Calculated properties

Task: estimate the r2SCAN+U result for the uranium titanium fluoride UTiF<sub>6</sub> (Immm, No. 71).
Answer: unsigned on-site spin magnetic moment (U, w/ SOC) 2.34 Bohr magnetons, unsigned on-site spin magnetic moment (Ti, w/ SOC) 0.78 Bohr magnetons and total spin mag. moment incl. SO coupling 3.90 μB per formula unit

Task: estimate the r²SCAN result for EuMo2O8Tl (P4/nnc).
Answer: unsigned on-site spin magnetic moment (Eu, w/ SOC) 5.96 Bohr magnetons and total spin mag. moment incl. SO coupling 5.98 μB per formula unit

Task: estimate the r2SCAN+U result for Tl2AgPu3O12 (R-3m).
Answer: unsigned on-site spin magnetic moment (Pu, w/ SOC) 1.01 Bohr magnetons and total spin mag. moment incl. SO coupling 0.97 μB per formula unit

Q: What does r²SCAN give for the rubidium europium iridium hydride RbEuIrH<sub>6</sub> (F-43m, No. 216)?
A: The unsigned on-site spin magnetic moment (Eu, w/ SOC) is 6.83 Bohr magnetons and the total spin mag. moment incl. SO coupling is 6.98 μB per formula unit.